Calculated properties

r2SCAN, of the electrons alone gives ThCuKTeS2 (Cmcm) a refractive index of 2.305.